Calculated properties

two-layer PtS2 with antiparallel alignment and atomic planes ordered AbC AcB from bottom to top, εxx = εyy = +4%, atomic planes listed from the bottom, A/B/C for anions and a/b/c for cations by rev-vdW-DF2 with spin-orbit coupling (remark: not checked against measurements) -> electrostatic potential offset Δφ of the upper layer relative to the lower (averaged over atomic positions) 94.2 mV
gas-phase reaction RuCpEt(CO)2 + HF → RuEtF(CO)2 + CpH by PBE0-D3(BJ) (remark: not checked against measurements) -> reaction enthalpy at 298 K 149.5 kJ/mol, reaction entropy at a temperature of 298 K and a pressure of 1 bar 54 J/(mol K)
gaseous Nb(O)Me, name: methyloxoniobium by PBE0-D3(BJ)//ωB97X-D3(BJ) (remark: the singlet is spin-contaminated, so the true gap is probably about twice this) -> ΔE_elec(singlet − triplet) 0.29 eV
hydroxylated monoclinic HfO2(-111) with terminal and bridging OH densities of 2.3 and 2.3 nm⁻² respectively, band of the bend of OH bonded to two Hf (the highest in wavenumber of 5 such; one mode per cell) at the reacting site after the step O-H* + HfI4 → O-HfI3* + HI, 1.3 nm² per periodic cell by GGA-PBEsol (remark: not checked against measurements; the product may have lower forms; rough, from few k-points) -> infrared intensity per cell, sum of the two in-plane polarizations 160 km/mol
two-atom system of uncharged Rb and W in free space, head-on approach along the lowest potential curve found, at the stated c.m. energy by scalar-relativistic CCSD(T) (remark: not checked against measurements; lacks spin-orbit coupling, which matters here; less sure, as one determinant describes the pair poorly) -> minimum approach distance at an energy of 1 eV 2.274 Å
YCo2Si2 in I4/mmm, r2SCAN lattice parameters and atomic positions by r2SCAN+SOC + Boltzmann transport with a constant mean free path (remark: the same calculation in r2SCAN missed its lab check; a component's sign depends on the scattering that is assumed) -> ordinary low-field Hall coefficient RH for B ∥ a at 295 K (negative for electrons) 3.41 ×10⁻¹⁰ m³/C, ordinary weak-field Hall coefficient at 295 K with the field along the c axis (negative for electron-like carriers) -3.30 ×10⁻¹⁰ m³/C, orientation-averaged normal Hall coefficient at 295 K (low field, negative for n-type conduction) 1.17 ×10⁻¹⁰ m³/C
amorphous InGaZnO4, O atom (neighbours Ga at 1.89 Å (which has 4 O), Zn at 1.95 Å (4 O), In at 2.30 Å (6 O), In at 2.50 Å (5 O); 3.98 Å from the defect) at an O vacancy (charge +2; the missing O was bonded to 3 In and 1 Zn; nearest metals In at 2.1 Å, Zn at 2.2 Å, In at 2.4 Å, In at 2.9 Å and Ga at 3.0 Å) by r2SCAN with a full core hole (remark: such values missed their lab check; a learned potential made the glass) -> O K-edge absorption onset shift relative to the same atom without the defect -0.67 eV, ΔE_centroid (O K-edge XAS, relative to the same atom without the defect) -0.37 eV
gas-phase reaction WF6 + NH3 → WF5(NH2) + HF by ωB97M-V//PBE0-D3(BJ) (remark: not checked against measurements; the barrier from the reactants' complex may be much higher) -> enthalpy of activation at 298 K (one step, relative to separated reactants) 88.1 kJ/mol, one-step Gibbs activation energy at 298 K and 1 bar with respect to the free reactants 130 kJ/mol, one-step Gibbs activation energy at 500 K and 1 bar with respect to the free reactants 159 kJ/mol, one-step Gibbs activation energy at 700 K and 1 bar with respect to the free reactants 188 kJ/mol
a-HfAl2O5, one He atom, bottleneck geometry for a single cell: centre to nearest atom of the empty glass 1.63 Å, ring composition 2 Al, 3 Hf and 5 O, shortest guest–glass separation He···O 1.99 Å by r2SCAN+rVV10 (remark: not checked against measurements; a learned potential made the glass) -> permeation barrier (highest point on the lowest-barrier path through the glass, relative to the free gas) 1.61 eV, percolation barrier for diffusion through the glass, measured from the deepest site 1.32 eV, change in the permeation barrier due to zero-point motion 0.08 eV
Si3N4 on the polar planes of Al0.25Ga0.75N, N atom (bonded to 3 Ga at 1.87 to 1.88 Å; 3.6 Å from the defect's centre; 0.8 Å into the Al0.25Ga0.75N from the interface at the N face (000-1) of Al0.25Ga0.75N) at a Si dangling bond (backed by three N) (charge 0; spin moment 1 μB; 1.0 Å into the amorphous Si3N4 from the interface at the N face (000-1) of Al0.25Ga0.75N) in a stack by r2SCAN ΔSCF on HSE06 geometries (remark: atoms' shifts narrowly missed their lab check; one small model of the interface; the mean of any spin-split line) -> N 1s BE shift (reference: mean line position inside defect-free Al0.25Ga0.75N) -0.73 eV
Ni2TiSn in Fm-3m, r2SCAN structure by r2SCAN+SOC (remark: the lattice has imaginary phonons at 295 K in one or more functionals) -> average Fermi velocity 3.71 ×10⁵ m/s
non-crystalline In–Ga–Zn oxide with [In]:[Ga]:[Zn] = 3:2:1, In atom (bonded to 5 O; 3.51 Å from the defect) at an O vacancy holding two H (charge +2; as one H on metal and a hydroxyl; the missing O was bonded to 2 In, 1 Ga and 1 Zn; nearest metals Ga at 1.9 Å, Zn at 2.4 Å, In at 2.7 Å, In at 3.0 Å and In at 3.7 Å) by r²SCAN (remark: such values missed their lab check, which had only other elements; a learned potential made the glass) -> ¹¹⁵In quadrupolar coupling constant C_Q 198 MHz, quadrupole asymmetry parameter η 0.39
substitutional Sb at the Pt site 1.0 Å below the Si-terminated PtSi(011) surface, lattice parameters b < a < c, Sb moves off the lattice site on relaxation by RPBE on rescaled rev-vdW-DF2 geometries (remark: the same calculation in rev-vdW-DF2 missed its lab check on pure metals; reference state: metastable, as a structure with a displaced host atom lies lower) -> energy of segregation from the corresponding site 4.0 Å deep to this site (negative if favorable) -2.74 eV
hydroxylated monoclinic ZrO2(-111), with 4.5 bridging OH per nm², reaction O-H* + HfCl4 → O-HfCl3* + HCl (first ligand exchange), 1.33 nm² cell by RPBE//r2SCAN+rVV10 (remark: not checked against measurements) -> reaction energy from separated reactants to separated products -0.29 eV, energy change from separated reactants to products still adsorbed on the surface -0.39 eV, desorption energy E_des (gaseous product) 0.10 eV
amorphous Al2O3 with a surface OH density of 7.2 nm⁻², Br atom (bonded to Si; Br-Si 2.40 Å; one of 2 alike) of intact adsorbed SiBr4, surface coverage 0.90 nm⁻² by r2SCAN+rVV10 (remark: one small patch, and a learned potential made the glass; the surface is metastable, as it has a lower form; at best metastable, as a reacted form is lower) -> height relative to the topmost heavy atom of the surface before adsorption 1.4 Å
amorphous In-Ga-Zn oxide (In:Ga:Zn = 1:2:1), O atom (bonded to 1 In, 1 Ga and 1 Zn; 2.81 Å from the defect) at an O vacancy holding one H (charge +1; as H on metal; the missing O was bonded to 3 Ga; nearest metals Ga at 1.9 Å, Ga at 2.3 Å, Ga at 2.3 Å, Zn at 2.5 Å and Ga at 3.4 Å) by LAK on r2SCAN geometries (remark: such values missed their lab check; a learned potential made the glass) -> electric quadrupole coupling constant C_Q of the O-17 nucleus 5.36 MHz
two-atom system of uncharged Ni and Nb in free space, head-on approach along the lowest potential curve found, at the stated c.m. energy by scalar-relativistic r2SCAN (remark: not checked against measurements) -> minimum approach distance at an energy of 1000 eV 0.601 Å, minimum approach distance at an energy of 3000 eV 0.4214 Å
alpha-cristobalite SiO2 (101) surface carrying 4.9 × 10¹⁴ single silanols/cm², band of the Si-O stretch of OH bonded to Si (mixed with the bend of OH bonded to Si; motion of the slab's own bonds; the lower in wavenumber of 2 such; 7 modes per cell), 1.6 nm² per periodic cell by HSE06-D3(BJ) (remark: such values missed their lab check in r2SCAN+rVV10) -> intensity-weighted average harmonic wavenumber 897 cm-1
thermal ALD of CoAl on Al/Co-terminated CoAl(110) from Co2(CO)8, then AlH(CH3)2, doses: 10 Pa for 2 s then 100 Pa for 10 s, with 5 s purges by a mean-field microkinetic model on optB88-vdW//rev-vdW-DF2 (worse than guessing on published processes) (remark: this model missed its lab check; growth from the precursor alone may be false; the model has no sink for the precursor's carbon, so any that stays limits growth; unlimited, CVD-like growth from an endless supply of gas, with solid C favoured) -> net Al growth per cycle at 400 °C 5600 atoms/nm², net Co growth per cycle at 400 °C 7100 atoms/nm²
gas-phase ion-pair formation e⁻ + SiMe(NH2)3 → Si(NH2)3⁺ + CH3⁻ + e⁻ by ωB97M-V//ωB97X-D3(BJ) (remark: not checked against measurements) -> thermodynamic energy threshold E_thr at 0 K 9.26 eV
GaN in P63mc, substitutional Mg on the Ga site at a mixed-type threading dislocation with b = a + c, 1/3⟨11-23⟩ dislocation on (1-100), line parallel to [0001], energetically preferred core among those found, defect–defect distance along the line 10.4 Å by HSE06 on r2SCAN geometries (remark: not checked against measurements) -> equilibrium charge state q at the dislocation core for EF = E_VBM + Eg/2 -1 e, most stable charge state in the bulk with the Fermi level at mid-gap -1 e, Fermi level above the bulk VBM at which the defect at the core changes between charge states +1 and -1 1.39 eV, 0/-1 charge-state transition energy in the bulk crystal, away from the dislocation, referenced to the bulk valence band edge 0.11 eV
[Co(C3H2O4)2(H2O)2]²⁻(aq), octahedral, quartet, ligand bound by 4 carboxyl O; ligand, in any protonation state: malonate by ωB97M-V/SMD//B3LYP-D4 with 12 explicit outer waters -> net intrinsic atomic orbital charge of the outer-sphere water molecules -0.56 e
C15 LuRh2 in Fd-3m, r2SCAN structure by r2SCAN + Boltzmann transport with a constant mean free path (remark: not checked against measurements) -> Δρ⊥/ρ0 (orbital, averaged over three axes, Bλ = 100 T·nm) 2.7 %, Δρ⊥/ρ0 (orbital, averaged over three axes, Bλ = 1000 T·nm) 63 %, longitudinal Lorentz-force magnetoresistance Δρ/ρ0 (three-axis mean, B × mean free path = 100 T nm) 0.87 %, longitudinal Lorentz-force magnetoresistance Δρ/ρ0 (three-axis mean, B × mean free path = 1000 T nm) 14 %
dipolar dissociation (DD) channel e⁻ + TiClI → I⁻ + [TiCl]⁺ + e⁻ (gas phase) by ωB97M-V//ωB97X-D3(BJ) (remark: not checked against measurements) -> thermodynamic energy threshold E_thr at 0 K 7.51 eV
wurtzite Al0.75Sc0.25N with O on 6.25% of the anion sites and compensating vacancies on 2.08% of the cation sites, stress-free, one quasi-random Al35Sc12N45O3 cell, lowest unconstrained path found for polarization reversal in 48 formula units by GGA-PBEsol (remark: not checked against measurements) -> energy barrier to polarisation reversal, ΔEb 67.5 meV per formula unit
V_O–N complex near the a-SiO2/a-InGaZnO4 interface, model 2, within non-crystalline SiO2, 1.7 Å from interface no. 1 by HSE (remark: one site in one model; a nearby site is lower; a lower state of another sort isn't counted; includes a wider rearrangement of the stack; not checked against measurements) -> nitrogen binding energy (positive when bound, relative to the free atom) for a charge-conserving reaction at q = +1 5.13 eV
anatase TiO2 in I41/amd, interstitial Li by HSE (remark: a lower state may be missing; this method missed its lab check) -> most positive stable charge 1 e, lower limit of the stable charge states 0.00 e
Co in P63/mmc, isolated [2-1-10] wire in vacuum, 0.46 nm in diameter,, 4-atom repeat unit by RPBE on rescaled PBEsol geometries (remark: this method missed its lab check on elements' work functions) -> electron work function 4.07 eV
polar o-phase (Pca21) Hf0.5Zr0.5O2 (011) film with 8 layers of metal ions and vacuum on both sides, spontaneous polarization along c, Hf/Zr/Hf/Zr plane sequence, top and bottom surfaces each with 5 H2O added per 37 Å² by LDA on r2SCAN+rVV10 geometries (remark: not checked against measurements; includes the effect of the field from its faces' net charge) -> slab energy in excess of the bulk crystal and free H2O at 0 K, divided by the total area of both surfaces -1.326 J m⁻², ΔE vs. bulk m-phase (P21/c) and free H2O at 0 K -344.3 meV per cation
amorphous In-Ga-Zn oxide (In:Ga:Zn = 5:1:3), Zn atom (bonded to 4 O at 1.92 to 2.00 Å), defect-free, quenched sample 3 by r²SCAN (remark: such values missed their lab check; a learned potential made the glass) -> ⁶⁷Zn quadrupolar coupling constant C_Q 16.2 MHz, quadrupole asymmetry parameter η 0.65
Si2N2O film on the Si(001) substrate, O atom (bonded to 2 Si at 1.61 to 1.66 Å with an angle of 132°; 0.1 Å into the Si from the interface) in a stack by HSE06 ΔSCF (remark: atoms' shifts narrowly missed their lab check; one small model of the interface; includes this model's interface dipole) -> O 1s binding energy shift relative to the average inside the amorphous Si2N2O 0.22 eV
reaction Ni(iPr-amd)* → Ni(CH3CH(CH3)NC(CH2)NCH(CH3)CH3)* + H* on Ni/Si-terminated NiSi(111), iPr-amd: N,N'-diisopropylacetamidinate by harmonic transition-state theory on rev-vdW-DF2 (remark: this method missed its lab check on barriers) -> log10(kf/s⁻¹) at 200 °C -2.4, log10(kf/s⁻¹) at 300 °C 0.1, log10(kf/s⁻¹) at 400 °C 1.9, common logarithm of the rate constant of the back reaction in s⁻¹ per site, at 300 °C and unit coverages 0.6